Simulation summary

FeCo3Ni4 (P4/mmm) was studied in r²SCAN, where its density equals 9.02 g/cm³, its energy above competing phases equals 17 meV/atom, its cohesive energy equals 4.74 eV/atom and its states at Fermi level equals 0.57 per eV per atom.

Within r2SCAN, of the electrons alone, at long wavelengths, NaBaMgGaSe4 (I-4, tetragonal) is found to have a birefringence of 0.047 and a refractive index of 2.241.

RbTaTeO6 (Imma, orthorhombic) was studied in HSE06, where its computed least direct gap equals 4.56 eV.

Within HSE06, RbTlAl2O4 (R3, rhombohedral) is found to have a computed least direct gap of 5.18 eV.

InGeAsS (P3m1, trigonal) was studied in r2SCAN+rVV10, where its computed least direct gap equals 0.92 eV.

Within r²SCAN, Na2PtIn (P63/mmc, hexagonal) is found to have a bulk modulus of 45 GPa.

Fe2GeS4 (Pnma) was studied in HSE06, where its computed band gap equals 2.09 eV. Experiment gives it a band gap of 1.36 eV (direct).

PF3 (P213, cubic) was studied in BSE on r2SCAN, where its linear dichroism of the P K edge equals 0.00 Mb and its depth of the P K edge's first peak under the conduction band by the Bethe-Salpeter equation equals 7.1 eV.